Calculated properties

N adsorbed on Si-terminated TaSi₂(10-12), N adlayer at 9.8 at./nm² (10 at./cell), energetically preferred site of the most weakly held atom, rest of the layer still on the surface / rev-vdW-DF2 (remark: the layer reconstructs the surface, and other reconstructions may be lower) / largest displacement of a host atom (in the cell, from all its N atoms together) 1.33 Å / strain energy of the host lattice (in the cell, from all its N atoms together) 7.83 eV
activated complex for boron diffusion into the silicon-terminated (10-12) face of NbSi₂, B coverage 1.0 atoms/nm², between the most stable subsurface sites at depths of up to 2.15 Å and 2.15–4.3 Å / rev-vdW-DF2 (remark: the saddle leads to a state with a displaced host atom) / largest displacement of a host atom 1.33 Å / strain energy of the host lattice 2.78 eV
atomic F on the Ru/Si-terminated CsCl-type RuSi(110) surface, F adlayer at 9.6 at./nm² (7 at./cell), energetically preferred site of the most weakly held atom, rest of the layer still on the surface / rev-vdW-DF2 (remark: metastable, as a structure with another adatom moved lies lower) / largest displacement of a host atom (in the cell, from all its F atoms together) 0.74 Å / strain energy of the host lattice (in the cell, from all its F atoms together) 3.51 eV
transition state for Cl diffusion into Al/Rh-terminated RhAl(110), 1.3 Cl nm⁻², linking the most stable surface site with the most stable site at a depth of 2.15–4.3 Å / rev-vdW-DF2 (remark: the saddle leads to a state with a displaced host atom) / largest displacement of a host atom 1.09 Å / strain energy of the host lattice 4.67 eV
Si-terminated hexagonal MoSi₂(10-11) with subsurface interstitial S, 1.4 × 10¹⁴ S atoms/cm², most stable position in the 2.15–4.3 Å depth range / rev-vdW-DF2 (remark: metastable, as a structure with a displaced host atom lies over 1 eV lower) / largest displacement of a host atom 0.98 Å / strain energy of the host lattice 3.75 eV